Simulation summary

formula & symmetry & system & theory & calculated energy band gap [eV] & lab value \\
\hline
stannite Cu$_{2}$ZnSiTe$_{4}$ & #121 & start: HSE06 & GW (G₀W₀@HSE06) & 1.2 & band gap = 1.47 eV (tetragonal) \\